{"compound": "trigonal Zn3Ni8Zr", "space_group": "P3m1, #156", "method": "N12", "density of states N(E) averaged over approximately EF ± 0.4 eV [states/eV per atom]": 0.968}
{"compound": "monoclinic Pb6STe5", "space_group": "C2/m, #12", "method": "DFT-PBEsol", "average volume per atom [Å^3/atom]": 31.8}
{"compound": "Mg6Pd5Sn", "space_group": "Immm", "system": "(001) surface, 13.3 Å film", "method": "DFT-PBEsol", "surface energy γ [J/m²]": 1.23}
{"compound": "Pd5AuIn2", "space_group": "I4/mmm", "method": "MGGAC", "remark": "doubtful", "density of states N(E) averaged over approximately EF ± 0.4 eV [states/eV per atom]": 0.415}
{"compound": "CdHg2Te3", "space_group": "P3m1", "system": "Au substituting for Hg (site 3 of 4), 1 in 12", "method": "SevenNet-l3i5 (machine-learned potential)", "substitution energy [eV]": 0.22}
{"compound": "tetragonal Sn3ZnMg4", "space_group": "P4/mmm, #123", "method": "rev-vdW-DF2", "density of states N(E) averaged over approximately EF ± 0.2 eV [states/eV per atom]": 0.400}
{"compound": "monoclinic USbAsO6", "space_group": "Cm, #8", "system": "2D sheet, number of layers: 1", "method": "r²SCAN+D3(BJ)-ATM", "remark": "doubtful", "E_vac − E_VBM [eV]": 6.56}
{"compound": "cubic Rh6Mn2B", "space_group": "Fm-3m, #225", "system": "v_B[0] defect, 36 atoms/cell", "method": "DFT-r2SCAN", "remark": "doubtful", "total magnetization of the cell [μ_B]": 32.37}
{"compound": "tetragonal ZnIr4Ca2Si3", "space_group": "P-4m2, #115", "system": "As_Si defect (4-fold site), 1 out of 9", "method": "PET-OMAD-S (machine-learned potential)", "substitution energy [eV]": 0.52}
{"compound": "trigonal AcLi2NaP2", "space_group": "P-3m1, #164", "system": "H_i[0] defect, 54 atoms/cell", "method": "DFT-PBEsol", "remark": "doubtful: the moment doesn't fit the electron count, so bands are partly filled on this k-mesh", "total magnetization of the cell [μ_B]": 0.750, "largest local spin magnetic moment μ_spin [μ_B]": 0.131}
{"compound": "Cs3GaF6", "space_group": "R-3", "system": "(11-20) surface, 13.4 Å film", "method": "DFT-r2SCAN", "surface energy γ [J/m²]": 0.26}
{"compound": "orthorhombic PtIr5Rh2", "space_group": "C222, #21", "method": "DFT-r2SCAN", "transverse wave speed cT in a polycrystalline solid [km s⁻¹]": 3.181, "θD from elastic constants [K]": 434.5}
{"compound": "cubic RuWNbTa (110) surface", "space_group": "F-43m, #216", "system": "4.5 Å thick film", "method": "TASK", "density of states N(E) averaged over approximately EF ± 0.2 eV [states/eV per atom]": 0.981}
{"compound": "Sn2Te5", "space_group": "C2/m", "method": "HISS", "computed Eg [eV]": 1.09}
{"compound": "orthorhombic MgSe2", "space_group": "Pnnm, #58", "method": "DSH", "computed maximum bandgap in the neighbourhood of the Fermi energy [eV]": 2.494, "computed HOMO-LUMO gap [eV]": 2.494}
{"compound": "hexagonal CuPtNb (11-20) surface", "space_group": "P-6m2, #187", "system": "8.6 Å thick film", "method": "DFT-HSE06", "remark": "doubtful: it includes the strain energy of another functional's geometry", "surface energy γ [J/m²]": 2.36}